Computed values

With r²SCAN+rVV10, we obtain for the ligand transfer O* + BF3 → O-BF2* + F*, which hands F to a top Mg atom (originally bonded to 5 O) on clean (100) surface of MgO (1.41 nm² cell) (remark: the saddle may be that of another motion) a F-Mg separation at the saddle point (bond formed in the reaction) of 2.01 angstrom, a B-O separation at the saddle point (bond formed in the reaction) of 1.34 angstrom, a boron-fluorine distance in the transition-state geometry, for the bond that breaks of 3.90 angstrom and an ω_imag at the TS, lower bound on its absolute value of 33 cm⁻¹.